Crystal & Space group & System & Functional & Remark & Result \\
\hline
F$_{6}$In$_{2}$MoNa & Fm$\bar{3}$m & - & MVS & - & magnetic moment per atom 0.30 μB per atom \\
Al2PSb & R3m & +1.5% uniaxial strain along [0001] & optB88-vdW & - & calculated lowest direct bandgap 0.452 eV \\
AuBiCs$_{2}$ & Cmcm & - & OFR2 & - & E$_{form}$ -0.48 eV atom⁻¹ \\
InGaBAlAs4 & Pm & - & HSE06 & - & electron effective mass m* 0.08 m_0 \\
Ba4ZnAl & P4/mmm & - & r2SCAN & doubtful & density of states within about 0.2 eV of the Fermi energy 0.730 states/eV per atom \\
Br$_{4}$KNaTl$_{2}$ & P2/m & - & r2SCAN & - & lowest Γ-point phonon frequency excluding acoustic modes (imaginary reported as negative) 26.01 1/cm; one-third of the trace of the high-frequency dielectric tensor 3.401; static refractive index n(0) averaged over directions 1.844 \\
CGe & R$\bar{3}$m & -1.5% biaxial strain in the (0001) plane & r2SCAN & - & cell volume per atom 12.0 Å³/atom \\
Ca$_{2}$SSe$_{2}$Sr & Immm & - & revTPSS & doubtful: it includes the strain energy of another functional's geometry & E$_{mix}$ (ref. Sr$_{3}$SSe$_{2}$ and Ca$_{3}$SSe$_{2}$, both Immm) 12.68 meV atom⁻¹ \\
AuBaIn$_{3}$ & I4mm & +1% biaxial strain in the (110) plane & HSE06 & - & cell volume per atom 28.3 Å³/atom \\
CdGaInO$_{4}$ & R3m & on the lattice of InGaZnO4 & evGW0@r²SCAN & - & calculated band gap 2.67 eV \\
Ba$_{2}$CdH$_{6}$ & Fm$\bar{3}$m & - & GW (G0W0@r²SCAN) & - & calculated band gap 3.14 eV \\
Fe$_{5}$Ga & Cmmm & +0.8% biaxial strain in the (001) plane & r2SCAN & - & density of states within about 0.2 eV of the Fermi energy 0.544 states/eV per atom; DOS spin polarization near E$_{F}$ -34.48 %; largest local spin magnetic moment μ$_{spin}$ 2.821 μB; energy difference ΔE with respect to the unstrained lattice 0.674 meV atom⁻¹; direction-averaged in-plane stress σ$_{ip}$ (positive for tension) 1.057 GPa \\